Calculated properties

Formula  System  Theory  Remark  Result
pair of neutral Mg and Kr atoms in vacuum  for the lowest-energy unrestricted determinant found  scalar-relativistic r2SCAN  -  number of excess majority-spin electrons at a distance of 3 Å 0.00; number of excess majority-spin electrons at a distance of 3.25 Å 0.00; number of excess majority-spin electrons at a distance of 3.5 Å 0.00; number of excess majority-spin electrons at a distance of 3.75 Å 0.00
pair of neutral Mo and Ag atoms in vacuum  for the lowest-energy unrestricted determinant found  scalar-relativistic MP2  unlike r2SCAN's  number of excess majority-spin electrons at a distance of 0.7 Å 5; number of excess majority-spin electrons at a distance of 0.9 Å 5; number of excess majority-spin electrons at a distance of 1.2 Å 1; number of excess majority-spin electrons at a distance of 1.3 Å 1; number of excess majority-spin electrons at a distance of 1.4 Å 1
pair of neutral Nb and In atoms in vacuum  for the lowest-energy unrestricted determinant found  scalar-relativistic PBE0  unlike r2SCAN's  number of excess majority-spin electrons at a distance of 0.4 Å 2; number of excess majority-spin electrons at a distance of 0.45 Å 2; number of excess majority-spin electrons at a distance of 1.6 Å 2
pair of neutral Ti and As atoms in vacuum  for the lowest-energy unrestricted determinant found  scalar-relativistic r2SCAN  -  number of excess majority-spin electrons at a distance of 0.6 Å 1; number of excess majority-spin electrons at a distance of 0.7 Å 1; number of excess majority-spin electrons at a distance of 0.8 Å 1; number of excess majority-spin electrons at a distance of 0.9 Å 1; number of excess majority-spin electrons at a distance of 1 Å 3; number of excess majority-spin electrons at a distance of 1.1 Å 3
an isolated pair of neutral Cl and Rb atoms  lowest electronic state found, spin-unrestricted  scalar-relativistic r2SCAN  -  number of excess majority-spin electrons at a distance of 0.5 Å 2; number of excess majority-spin electrons at a distance of 0.6 Å 2; number of excess majority-spin electrons at a distance of 0.7 Å 2; number of excess majority-spin electrons at a distance of 0.8 Å 2; number of excess majority-spin electrons at a distance of 0.9 Å 2; number of excess majority-spin electrons at a distance of 1 Å 2
an isolated pair of neutral Be and Ti atoms  lowest electronic state found, spin-unrestricted  scalar-relativistic CCSD(T)  unlike r2SCAN's  number of excess majority-spin electrons at a distance of 0.2 Å 0.00; number of excess majority-spin electrons at a distance of 0.25 Å 0.00; number of excess majority-spin electrons at a distance of 1.5 Å 0.00; number of excess majority-spin electrons at a distance of 1.6 Å 0.00
pair of neutral S and Ni atoms in vacuum  for the lowest-energy unrestricted determinant found  scalar-relativistic r2SCAN  -  number of excess majority-spin electrons at a distance of 0.6 Å 0.00; number of excess majority-spin electrons at a distance of 0.7 Å 0.00; number of excess majority-spin electrons at a distance of 0.8 Å 0.00; number of excess majority-spin electrons at a distance of 0.9 Å 0.00; number of excess majority-spin electrons at a distance of 1 Å 2; number of excess majority-spin electrons at a distance of 1.1 Å 2
an isolated pair of neutral Sr and Xe atoms  lowest electronic state found, spin-unrestricted  scalar-relativistic PBE0  unlike r2SCAN's  number of excess majority-spin electrons at a distance of 0.4 Å 0.00; number of excess majority-spin electrons at a distance of 1.3 Å 2
an isolated pair of neutral Se and Rh atoms  lowest electronic state found, spin-unrestricted  scalar-relativistic r2SCAN  spin-contaminated, so the true ground state's may differ  number of excess majority-spin electrons at a distance of 0.3 Å 1
pair of neutral Sc and Sb atoms in vacuum  for the lowest-energy unrestricted determinant found  scalar-relativistic CCSD(T)  unlike r2SCAN's  number of excess majority-spin electrons at a distance of 1.5 Å 0.00
an isolated pair of neutral P and Pt atoms  lowest electronic state found, spin-unrestricted  scalar-relativistic r2SCAN  -  number of excess majority-spin electrons at a distance of 0.25 Å 1; number of excess majority-spin electrons at a distance of 0.3 Å 1; number of excess majority-spin electrons at a distance of 0.35 Å 1; number of excess majority-spin electrons at a distance of 0.4 Å 1; number of excess majority-spin electrons at a distance of 0.45 Å 1; number of excess majority-spin electrons at a distance of 0.5 Å 1
pair of neutral Ti and Re atoms in vacuum  for the lowest-energy unrestricted determinant found  scalar-relativistic Hartree-Fock  unlike r2SCAN's  number of excess majority-spin electrons at a distance of 0.35 Å 1
pair of neutral Ir and Au atoms in vacuum  for the lowest-energy unrestricted determinant found  scalar-relativistic r2SCAN  -  number of excess majority-spin electrons at a distance of 2 Å 2; number of excess majority-spin electrons at a distance of 2.2 Å 2; number of excess majority-spin electrons at a distance of 2.4 Å 2
pair of neutral Fe and Ni atoms in vacuum  for the lowest-energy unrestricted determinant found  scalar-relativistic CCSD(T)  unlike r2SCAN's  number of excess majority-spin electrons at a distance of 2 Å 6
an isolated pair of neutral O and Zr atoms  lowest electronic state found, spin-unrestricted  scalar-relativistic LDA  unlike r2SCAN's  number of excess majority-spin electrons at a distance of 0.7 Å 2; number of excess majority-spin electrons at a distance of 0.8 Å 2; number of excess majority-spin electrons at a distance of 1.3 Å 0.00; number of excess majority-spin electrons at a distance of 1.4 Å 0.00; number of excess majority-spin electrons at a distance of 1.5 Å 0.00
pair of neutral B and Co atoms in vacuum  for the lowest-energy unrestricted determinant found  scalar-relativistic r2SCAN  spin-contaminated, so the true ground state's may differ  number of excess majority-spin electrons at a distance of 0.7 Å 0.00
pair of neutral He and Si atoms in vacuum  for the lowest-energy unrestricted determinant found  scalar-relativistic r2SCAN  -  number of excess majority-spin electrons at a distance of 0.25 Å 2; number of excess majority-spin electrons at a distance of 0.3 Å 2; number of excess majority-spin electrons at a distance of 0.35 Å 2; number of excess majority-spin electrons at a distance of 0.4 Å 2; number of excess majority-spin electrons at a distance of 0.45 Å 2; number of excess majority-spin electrons at a distance of 0.5 Å 2
pair of neutral Be and Sr atoms in vacuum  for the lowest-energy unrestricted determinant found  scalar-relativistic r2SCAN  -  number of excess majority-spin electrons at a distance of 0.35 Å 2; number of excess majority-spin electrons at a distance of 0.4 Å 2; number of excess majority-spin electrons at a distance of 0.45 Å 2; number of excess majority-spin electrons at a distance of 0.5 Å 2; number of excess majority-spin electrons at a distance of 0.6 Å 2; number of excess majority-spin electrons at a distance of 0.7 Å 2
an isolated pair of neutral Be and Nb atoms  lowest electronic state found, spin-unrestricted  scalar-relativistic r2SCAN  -  number of excess majority-spin electrons at a distance of 1.4 Å 1
pair of neutral I and Os atoms in vacuum  for the lowest-energy unrestricted determinant found  scalar-relativistic PBE0  unlike r2SCAN's  number of excess majority-spin electrons at a distance of 1.2 Å 1
single gas-phase pair of neutral Mg atoms  for the lowest-energy unrestricted determinant found  scalar-relativistic r2SCAN  -  number of excess majority-spin electrons at a distance of 2.4 Å 0.00; number of excess majority-spin electrons at a distance of 2.6 Å 0.00; number of excess majority-spin electrons at a distance of 2.8 Å 0.00; number of excess majority-spin electrons at a distance of 3 Å 0.00; number of excess majority-spin electrons at a distance of 3.25 Å 0.00
an isolated pair of neutral Nb and Ag atoms  lowest electronic state found, spin-unrestricted  scalar-relativistic r2SCAN  -  number of excess majority-spin electrons at a distance of 1.4 Å 4; number of excess majority-spin electrons at a distance of 1.5 Å 4; number of excess majority-spin electrons at a distance of 1.6 Å 4; number of excess majority-spin electrons at a distance of 1.8 Å 4; number of excess majority-spin electrons at a distance of 2 Å 4; number of excess majority-spin electrons at a distance of 2.2 Å 4
pair of neutral F and Cr atoms in vacuum  for the lowest-energy unrestricted determinant found  scalar-relativistic r2SCAN  -  number of excess majority-spin electrons at a distance of 0.9 Å 1; number of excess majority-spin electrons at a distance of 1 Å 1; number of excess majority-spin electrons at a distance of 1.1 Å 5; number of excess majority-spin electrons at a distance of 1.2 Å 5; number of excess majority-spin electrons at a distance of 1.3 Å 5; number of excess majority-spin electrons at a distance of 1.4 Å 5
an isolated pair of neutral Ne and In atoms  lowest electronic state found, spin-unrestricted  scalar-relativistic r2SCAN  -  number of excess majority-spin electrons at a distance of 1.1 Å 1; number of excess majority-spin electrons at a distance of 1.2 Å 1; number of excess majority-spin electrons at a distance of 1.3 Å 1; number of excess majority-spin electrons at a distance of 1.4 Å 1; number of excess majority-spin electrons at a distance of 1.5 Å 1; number of excess majority-spin electrons at a distance of 1.6 Å 1